Computed values

Ti6C3S2 [C2/m], +2% biaxial strain in the (100) plane | r2SCAN | theoretical energy band gap 0.00 eV
SrHgAs [P-6m2] | r2SCAN (remark: doubtful: the cell is unstable against strain in DFT) | c11 33.23 GPa | c12 91.96 GPa | c13 19.04 GPa | c33 66.44 GPa | c44 20.96 GPa